Task: estimate the r²SCAN with semicore states result for an O atom (bonded to 2 Ga and 1 Zn at 1.79 to 2.08 Å) in amorphous InGaZnO_x (In/Ga/Zn molar ratio 1/3/6) (defect-free, quenched sample 2) (remark: such values missed their lab check; a learned potential made the glass).
Answer: quadrupole coupling C_Q of ¹⁷O 5.13 MHz

Task: estimate the r²SCAN ΔSCF result for an O atom (neighbours Ga at 1.81 Å (which has 4 O), Ga at 1.84 Å (4 O), In at 2.21 Å (6 O); H at 2.24 Å; 2.24 Å from the defect) at an O vacancy holding two H (charge 0; as two H on metals; the missing O was bonded to 2 In and 1 Zn; nearest metals In at 2.0 Å, In at 2.1 Å, Zn at 2.2 Å, Ga at 2.9 Å and Zn at 3.3 Å) in amorphous InGaZnO4 (cooled at 3 K/ps) (remark: not checked against measurements; a learned potential made the glass).
Answer: core-level O 1s binding-energy shift (relative to its element's mean in the defect-free film) -0.06 eV

Q: What does transition-state theory on RPBE//r²SCAN+rVV10 give for the etch step (*O)3Si(OH) + HF(g) + NH3(g) → (*O)2SiF(OH) + *OH + NH3(g) (HF breaking the Si-O back bond, with NH3 as the proton's relay) on amorphous SiO2 surface with an OH density of 4.1 nm⁻² (at a site where one Si atom starts bonded to O at 1.60, O at 1.63, O at 1.64, O at 1.64 Å, 1.45 nm² cell) (remark: r2SCAN+rVV10 missed its lab check on barriers; a higher saddle may lie on the way; one patch of a glass that a learned potential made; one site of one small amorphous model; the products lie above the transition state; the saddle covers only a later part of the step; the surface is metastable, as it has a lower form)?
A: The log10 of the rate constant of crossing the barrier in s⁻¹ (from the adsorbed state, 25 °C) is -4.1, the log10 of the rate constant of crossing the barrier in s⁻¹ (from the adsorbed state, 250 °C) is 3.1 and the log10 of the rate constant of crossing the barrier in s⁻¹ (from the adsorbed state, 600 °C) is 7.0.

Task: estimate the r²SCAN+rVV10 result for the reaction Hf-O + H2O → Hf-OH + H-O of one molecule with one Hf-O bond in a-HfSiO4 (at one 1.87 Å bond picked for a low product, with the attacked Hf bonded to 6 O, and the leaving O to 2 Hf at an angle of 149° to the bond) (remark: this method missed its lab check on reaction energies; a learned potential made the glass; other bonds change too; the search is unsure in glasses with a metal; the molecule splits at another bond first; the attacked bond doesn't fully break).
Answer: free energy of reaction (each gas at 1 bar, 25 °C) -1.23 eV, free energy of reaction (each gas at 1 bar, 400 °C) -0.62 eV and free energy of reaction (each gas at 1 bar, 900 °C) 0.13 eV

Task: estimate the PBEsol result for LiLaGe2 (Pnma, orthorhombic) (r2SCAN structure, axes b < a < c).
Answer: ballistic conductance per area (across the (001) plane) 0.149 ×10¹⁵ S/m², ballistic conductance per area (across the (100) plane) 0.159 ×10¹⁵ S/m², ballistic conductance per area (across the (010) plane) 0.258 ×10¹⁵ S/m², ballistic conductance per area (across the (110) plane) 0.243 ×10¹⁵ S/m², ballistic conductance per area (across the (101) plane) 0.156 ×10¹⁵ S/m² and ballistic conductance per area (across the (011) plane) 0.248 ×10¹⁵ S/m²

Q: What does binary-encounter-Bethe (BEB) theory on Hartree-Fock orbitals with an ωB97M-V threshold give for gaseous ScH(vinyl)2 (name: hydridodivinylscandium) (remark: not checked against measurements; Hartree-Fock's electronic state may differ from DFT's)?
A: The total electron-impact ionization cross section at 70 eV is 13.8 Å², the total electron-impact ionization cross section at 100 eV is 13.3 Å², the total electron-impact ionization cross section at 200 eV is 10.4 Å², the total electron-impact ionization cross section at 500 eV is 6.04 Å² and the total electron-impact ionization cross section at 1000 eV is 3.65 Å².

Task: estimate the transition-state theory on r²SCAN+rVV10 result for the reaction Si-H* + HfCl4 → Si-Cl* + HfHCl3 on H-terminated Si0.5Ge0.5(100)-(2×1) (one H per dimer atom) (1.22 nm² cell, gas at 10 Pa) (remark: not checked against measurements; one random arrangement of the alloy).
Answer: Arrhenius activation energy of desorption of the gaseous product (250 °C) 0.55 eV, log10 of the prefactor of desorption of the gaseous product in s⁻¹ (250 °C) 17.3 and log10 of the rate constant of desorption of the gaseous product in s⁻¹ (250 °C) 12.0

Task: estimate the rev-vdW-DF2 result for the surface reaction CH3OH_ads → CH2OH_ads + H_ads on single-crystal Mo(110).
Answer: C-H distance in the transition state (breaking bond) 1.48 Å, magnitude of the transition state's imaginary frequency (rigid slab) 1091 cm-1, net Bader charge on the adsorbate in the transition state -0.36 e and zero-point correction to the forward barrier -0.17 eV

Q: What does r2SCAN give for N_i in iridium (Fm-3m, cubic) (most stable site, N next to 4 Ir)?
A: The Bader charge of N is -0.85 e and the Bader volume of N is 6.9 Å³.

Task: estimate the transition-state theory on optB88-vdW//r²SCAN+rVV10 result for the reaction O-H* + Mo(NtBu)2(NMe2)2 → O-Mo(NtBu)2(NMe2)* + HNMe2 (Mo(NtBu)2(NMe2)2 = bis(tert-butylimido)bis(dimethylamido)molybdenum) on amorphous WO3 with an OH density of 4.1 nm⁻², as a model of native W oxide (1.46 nm² cell, gas at 10 Pa) (remark: r2SCAN+rVV10 missed its lab check on sticking probabilities; a structure isn't fully relaxed; an upper limit; no saddle was found; one patch of a glass that a learned potential made; other bonds change too; the product isn't quite the equation's).
Answer: log10 of the net rate per site in s⁻¹, ignoring competing reactions (150 °C) 4.2, log10 of the net rate per site in s⁻¹, ignoring competing reactions (250 °C) 4.1, log10 of the net rate per site in s⁻¹, ignoring competing reactions (350 °C) 4.1 and log10 of the net rate per site in s⁻¹, ignoring competing reactions (450 °C) 4.0

Q: What does HSE06 give for an O vacancy near the interface of Al2O3 on cation-terminated In0.5Ga0.5As(001) (3.3 Å into the amorphous Al2O3 from interface 2, the lower cation-terminated (001) face of In0.5Ga0.5As against Al2O3, at a site bonded to 3 Al) (remark: one site in one model)?
A: The net spin moment (charge state +1) is 1 μB, the shortest distance across the vacancy, Al-Al (charge state +1) is 2.82 Å and the largest Hirshfeld spin of one atom, on Al (charge state +1) is 0.28 μB.

Task: estimate the scalar-relativistic r²SCAN result for a single gas-phase pair of neutral Si and Sn atoms (lowest electronic state found, spin-unrestricted).
Answer: net number of unpaired spins (0.25 Å apart) 0.00, net number of unpaired spins (0.3 Å apart) 2, net number of unpaired spins (0.35 Å apart) 2, net number of unpaired spins (0.4 Å apart) 2, net number of unpaired spins (0.5 Å apart) 2 and net number of unpaired spins (0.6 Å apart) 2

Q: What does r²SCAN+rVV10 give for the reaction O-H* + MoO2Cl2 → O-MoO2Cl* + HCl at a full inhibitor layer of aniline (bound by aniline + OH* → C6H6N* + H2O; 2.7 per nm²), less one molecule per cell, on amorphous TiO2 surface with an OH density of 4.1 nm⁻² (1.46 nm² cell) (remark: one patch of a glass that a learned potential made)?
A: The reacting H-Cl distance at the transition state is 1.46 Å, the reacting Mo-O distance at the transition state is 1.88 Å, the reacting O-H distance at the transition state is 1.32 Å and the reacting Mo-Cl distance at the transition state is 2.81 Å.

Task: estimate the ωB97X-D3(BJ) result for gaseous Sn(C2H5)Cl.
Answer: dipole moment 2.95 D

Q: What does HSE06 give for P_Ga in ZB gallium arsenide (with the pure elements as reservoirs) (remark: not checked against measurements)?
A: The formation energy with Fermi level in mid gap is 2.72 eV, the most stable charge with Fermi level in mid gap is 1 e, the formation energy with Fermi level at valence band top (charge +2) is 1.38 eV, the formation energy with Fermi level at valence band top (charge +1) is 2.04 eV and the formation energy with Fermi level at valence band top (charge 0) is 3.00 eV.

Q: What does rev-vdW-DF2//r²SCAN+rVV10 give for the reaction [S]* + Mo(NtBu)2(NMe2)2 → NMe2* + [S]Mo(NtBu)2(NMe2)* (Mo(NtBu)2(NMe2)2 = bis(tert-butylimido)bis(dimethylamido)molybdenum) at a full inhibitor layer of butanethiol (bound by BuSH → C4H9* + S* + ½ H2; 2.7 per nm²) on pristine W(110) (1.48 nm² cell) (remark: not checked against measurements; the separated products may be too high)?
A: The reaction energy (from the separated reactants to the separated products) is 3.56 eV.

Task: estimate the PBE0-D3(BJ)/SMD//B3LYP-D4 result for joint attack of aqueous HF and H3O⁺ on cluster-modeled low-k organosilicate (Si(CH3)3-OH) with Si-O bond rupture (3 further explicit waters, etchant at 1 mol/L, its parts already together, direct path with no adduct) (remark: this method missed its lab check).
Answer: Gibbs energy of the reactant complex relative to the separated reactants (25 °C) 18.4 kJ/mol, Gibbs energy of the transition state relative to the separated reactants (Si-F forms, Si-O breaks and 3 H transfers, 25 °C) 61.5 kJ/mol and Gibbs energy of the product complex relative to the separated reactants (25 °C) -9.4 kJ/mol

Task: estimate the r²SCAN+rVV10//rev-vdW-DF2 result for V7Al45 (C2/m, monoclinic) (remark: not checked against measurements).
Answer: harmonic free energy of formation at 200 °C -0.144 eV/atom, harmonic free energy of formation at 300 °C -0.140 eV/atom and harmonic free energy of formation at 400 °C -0.136 eV/atom

Q: What does r²SCAN+rVV10 give for one Pt atom on free-standing pristine monolayer GaSe (at its deepest site)?
A: The distance from the sheet's mid-plane is 0.32 Å, the Bader charge of Pt is -1.17 e, the Hirshfeld moment of Pt is 0.00 μB, the net spin moment is 0 μB, the shortest Pt-Ga distance is 2.43 Å and the shortest Pt-Se distance is 2.76 Å.

Task: estimate the HSE06 result for V_Zr-V_O in monoclinic zirconia (P2_1/c, monoclinic) (charge -1, spin 1/2, on the O site with 3 Zr at a mean 2.09 Å, about C1 symmetry, nucleus: Zr with 7 O at 2.06 to 2.26 Å, 2.22 Å from the atom with the most spin) (remark: this charge is never the stable one).
Answer: quadrupole coupling eQVzz/h of ⁹¹Zr -27.1 MHz, field-gradient asymmetry η 0.46, net spin on the atom (in its Voronoi cell) -0.013 electrons, net s spin on the atom (in its PAW sphere) -0.002 electrons, net p spin on the atom (in its PAW sphere) -0.001 electrons and net d spin on the atom (in its PAW sphere) -0.010 electrons

Q: What does r²SCAN+rVV10 with HSE06 band edges give for interstitial Co in wurtzite CdSe (P63mc) (remark: a lower state may be missing; such peaks were too low in GaN)?
A: The emission peak if radiative (electron capture at charge +2) is 0.71 eV.

Q: What does rev-vdW-DF2//r²SCAN+rVV10 give for an inhibitor layer of butanethiol (bound by BuSH + Cl* → C4H9S* + HCl) on Si(100)-(2×1), with one Cl on each dimer atom (1.18 nm² cell) (remark: r2SCAN+rVV10 missed its lab check on layers' densities and losses; this layer may not form)?
A: The reaction energy per added molecule (from 0 to 0.8 per nm²) is 0.07 eV, the reaction energy per added molecule (from 0.8 to 1.7 per nm²) is 0.05 eV, the reaction energy per added molecule (from 1.7 to 2.5 per nm²) is -0.05 eV, the reaction energy per added molecule (from 2.5 to 3.4 per nm²) is 0.06 eV, the reaction energy per added molecule (from 3.4 to 4.2 per nm²) is 0.06 eV and the reaction energy per added molecule (from 4.2 to 5.1 per nm²) is 0.35 eV.

Q: What does PBEsol ΔSCF on r²SCAN+rVV10 geometries give for a Xe atom (no bond to the surface) of reacted XeF2 (split into Xe (with no bond to the surface) and 2 × F (on Co)) on bare Co(0001) (coverage 1.19 per nm²) (remark: not checked against measurements; other products may be lower)?
A: The core-level Xe 3d5/2 binding-energy shift (relative to Xe bonded to 2 F in gaseous XeF2, after adding the adsorbate-free surface's work function) is -4.47 eV.

Q: What does PBEsol ΔSCF on r²SCAN geometries give for N_i-Ge_Ga in wurtzite gallium nitride (charge 0, atom: N with 1 Ge at 1.90 Å and 3 Ga at 1.98 to 1.99 Å, 1.9 Å from the defect) (remark: such values missed their lab check)?
A: The core-level N 1s binding-energy shift (relative to the perfect crystal) is 0.44 eV.